Computed values

[PBEsol] LiIr (P-6m2), +6.75% shear strain between [0001] and [11-20] (remark: doubtful): mean Fermi velocity = 4.974 10⁵ m/s
[PBEsol] L12 Cu3Pt (remark: doubtful): mean Fermi velocity = 5.463 10⁵ m/s
[PBE+D3(BJ)] silver: mean Fermi velocity = 14.37 10⁵ m/s
[LDA] AuIn3 (Immm) (remark: doubtful): mean Fermi velocity = 11.17 10⁵ m/s
[r2SCAN] Al2CuSn (P4mm) (remark: doubtful): mean Fermi velocity = 9.612 10⁵ m/s
[PBE] Mo (P63/mmc) (remark: doubtful): mean Fermi velocity = 5.211 10⁵ m/s
[LAK] hafnium nitride (P63/mmc) (remark: doubtful): mean Fermi velocity = 5.474 10⁵ m/s
[PBE+D3] GaAlNAs (P3m1), -1% biaxial strain in the (0001) plane: mean Fermi velocity = 3.837 10⁵ m/s, energy relative to the unstrained cell = 1.969 meV/atom, mean in-plane stress, positive in tension = -1.858 GPa
[PBE] simple cubic antimony, at a pressure of 3 GPa: mean Fermi velocity = 16.20 10⁵ m/s
[r2SCAN] AgBi3 (Pm-3m) (remark: doubtful): mean Fermi velocity = 6.113 10⁵ m/s
[r2SCAN] AuIn (P3m1) (remark: doubtful): mean Fermi velocity = 8.809 10⁵ m/s
[TPSS] AgAlAu (R3m) (remark: doubtful): mean Fermi velocity = 9.608 10⁵ m/s
[rev-vdW-DF2] BN2Sb (P-6m2), fixed AlBN2 cell (remark: doubtful): mean Fermi velocity = 3.529 10⁵ m/s
[PBEsol] MnAg3 (Pmm2) (remark: doubtful): mean Fermi velocity = 5.305 10⁵ m/s
[PBE] titanium nitride (P63/mmc) (remark: doubtful): mean Fermi velocity = 3.705 10⁵ m/s
[r2SCAN] La2AgAl (P4/mmm), at 6 GPa: mean Fermi velocity = 3.913 10⁵ m/s